{"compound": "a-SiO₂ with OH coverage of 4.1 nm⁻²", "system": "C atom (in a molecule with no bond to the surface; bonded to H, N and C; one of 2 alike) of intact adsorbed pyridine, 0.69 nm⁻² coverage", "method": "HSE06 ΔSCF on r2SCAN+rVV10 geometries", "remark": "not checked against measurements; one small patch, and a learned potential made the glass; the surface is metastable, as it has a lower form", "core-level C 1s binding-energy shift (relative to C bonded to H, N and C in gaseous pyridine) [eV]": -0.03}
{"compound": "pristine α-Al₂O₃(0001)", "system": "C atom (bonded to H and 2 C; one of 5 alike) of intact adsorbed benzene, 0.73 nm⁻² coverage", "method": "r2SCAN ΔSCF on r2SCAN+rVV10 geometries", "remark": "not checked against measurements", "core-level C 1s binding-energy shift (relative to C bonded to H and 2 C in gaseous C6H6) [eV]": 0.08, "initial-state part of the C 1s shift (relative to C bonded to H and 2 C in gaseous C6H6) [eV]": 1.05, "final-state (screening) part of the C 1s shift (relative to C bonded to H and 2 C in gaseous C6H6) [eV]": -0.97}
{"compound": "fluorinated monoclinic HfO2(-111), with 18.3 F per nm²", "system": "C atom (bonded to H and 2 C; one of 3 alike) of intact adsorbed pyridine, coverage 0.76 per nm²", "method": "PBEsol ΔSCF on r2SCAN+rVV10 geometries", "remark": "not checked against measurements; the surface is metastable, as it has a lower form; a bond of the surface opens", "core-level C 1s binding-energy shift (relative to C bonded to H and 2 C in gaseous pyridine, 1.39 and 1.39 Å from its heavy neighbours) [eV]": 0.62}
{"compound": "Si(100)-(2×1) with the dangling bond of every dimer atom saturated by one H", "system": "C atom (in C11H21O2; bonded to 3 H and C; one of 6 alike) of reacted 2,2,6,6-tetramethyl-3,5-heptanedione (enol) (turned into C11H21O2 (with H from the slab, on Si)), 0.42 nm⁻² coverage", "method": "PBEsol ΔSCF on r2SCAN+rVV10 geometries", "remark": "not checked against measurements; other products may be lower", "core-level C 1s binding-energy shift (relative to C bonded to 3 H and C in gaseous Hthd, 1.54 Å from its heavy neighbour) [eV]": -0.97}
{"compound": "Mo(110) with half a monolayer of O adsorbed at three-fold hollows in a (2×1) pattern", "system": "C atom (in C2H5O; bonded to 3 H and C) of reacted SiMe3(OEt) (split into C3H9Si (on O) and C2H5O (on Mo)), 0.89 nm⁻² coverage", "method": "RPBE ΔSCF on r2SCAN+rVV10 geometries", "remark": "not checked against measurements; other products may be lower", "core-level C 1s binding-energy shift (relative to C bonded to 3 H and C in gaseous SiMe3(OEt), after adding the adsorbate-free surface's work function) [eV]": -0.52}
{"compound": "Ru(0001), with a quarter layer of O in hcp hollows (2×2)", "system": "C atom (in C6H6, which has no bond to the surface; bonded to H and 2 C; one of 6 alike) of reacted Mo(C6H6)2 (split into C6H6Mo (on O and Ru) and C6H6 (with no bond to the surface)), coverage 0.99 per nm²", "method": "PBEsol ΔSCF on r2SCAN+rVV10 geometries", "remark": "not checked against measurements; other products may be lower; a charge-transfer final state, so the main line may lie higher", "core-level C 1s binding-energy shift (relative to C bonded to H, 2 C and Mo in gaseous Mo(C6H6)2, after adding the adsorbate-free surface's work function) [eV]": -0.39}